Simulation summary

optB88-vdW//PBE0-D3(BJ) predicts that the gas-phase reaction Al(CH3CH(CH3)O)(N(CH3)2)2 → AlH(N(CH3)2)2 + CH3C(CH3)O (remark: the same calculation in ωB97M-V missed its lab check on main-group barriers; the saddle lies below the separated products) has an activation enthalpy of an individual reaction step at 298 K of 134.1 kJ/mol.
PBE0-D3(BJ)//ωB97X-D3(BJ) gives the formation of Mo(OH)$_{2}$Cl$_{3}$ from MoOCl$_{3}$ and H$_{2}$O via gas-phase addition (remark: not checked against measurements) an activation enthalpy at 298 K relative to the separated reactants on the doublet surface of 67.9 kJ/mol.
CCSD(T)//PBE0-D3(BJ) predicts that the gas-phase reaction SnMe3(NiPr2) → SnMe3(NHiPr) + propene (remark: not checked against measurements) has a single-step barrier height in enthalpy at 298 K of 250.3 kJ/mol.
PBE0-D3(BJ)//ωB97X-D3(BJ) predicts that the gas-phase oxidative addition MoCp2 + SiH2Cl2 → Mo(SiH2Cl)Cp2Cl (remark: the same calculation in ωB97M-V missed its lab check on activation energies) has a ΔH‡ (298 K, triplet path, vs. separated reactants) of -14.2 kJ/mol.
PBE0-D3(BJ) gives the gas-phase reaction Ir(MeCp)(CO)2 + NH3 → Ir(NH2)(CO)2 + MeCpH (remark: not checked against measurements; the saddle lies below the separated products; the barrier from the reactants' complex may be much higher) a ΔH‡ (298 K), one step, relative to separated reactants of 104.4 kJ/mol and an entropic term ΔS‡ of the one-step barrier at 298 K and 1 bar, measured from separated reactants of -157 J/(mol K).
ωB97M-V//ωB97X-D3(BJ) predicts that the gas-phase reaction HfCp2Cl2 + SiH(NH2)3 → HfHCpCl2 + Si(NH2)3(cyclo[CHCHCHCHCH]) (second reactant: a molecular model of a hydride on nitride; surface modeled: silicon nitride) (remark: not checked against measurements) has an enthalpy of the singlet transition state relative to the separated reactants at 298 K of 167.4 kJ/mol.
CCSD(T)//ωB97X-D3(BJ) gives the exchange reaction In(CH$_{3}$)$_{3}$(g) + SiH$_{2}$Cl$_{2}$(g) → InH(CH$_{3}$)$_{2}$(g) + SiHCl$_{2}$CH$_{3}$(g) (remark: not checked against measurements; its basis overbinds saddles with such heavy atoms, so the barrier is probably too low) an enthalpy of the singlet transition state relative to the separated reactants at 298 K of 76.8 kJ/mol.
CCSD(T)//PBE0-D3(BJ) gives the gas-phase reaction TiCl3(NEt2) → TiCl3(NHEt) + C2H4 (remark: not checked against measurements) a single-step barrier height in enthalpy at 298 K of 290.2 kJ/mol.
PW6B95-D3(BJ)//ωB97X-D3(BJ) predicts that MoO$_{2}$Br$_{2}$ + SiCl$_{3}$ → MoO$_{2}$Br + SiBrCl$_{3}$ (abstraction, gas phase) (remark: the same calculation in ωB97M-V missed its lab check on activation energies) has an activation enthalpy at 298 K relative to the separated reactants on the doublet surface of -16.9 kJ/mol.
r2SCAN-D4//PBE0-D3(BJ) predicts that the gas-phase reaction TiI4 + NH3 → TiI3(NH2) + HI (remark: not checked against measurements; the saddle lies below the separated products; the barrier from the reactants' complex may be much higher) has a ΔH‡ (298 K), one step, relative to separated reactants of 49.8 kJ/mol.
ωB97M-V//PBE0-D3(BJ) predicts that the gas-phase reaction Hf(iBu)4 → HfH(iBu)3 + Me2C=CH2 (remark: not checked against measurements; the saddle lies below the separated products) has a single-step barrier height in enthalpy at 298 K of 96.1 kJ/mol, a ΔG^‡ for one step at 298 K, 1 bar of 101 kJ/mol, a ΔG^‡ for one step at 500 K, 1 bar of 103 kJ/mol and a ΔG^‡ for one step at 700 K, 1 bar of 104 kJ/mol.
r2SCAN-D4//ωB97X-D3(BJ) gives the gas-phase abstraction Si(CH3)3(N(CH3)2) + OH → Si(CH2)(CH3)2(N(CH3)2) + H2O (remark: the same calculation in ωB97M-V missed its lab check on activation energies) an activation enthalpy at 298 K relative to the separated reactants on the doublet surface of -33.7 kJ/mol.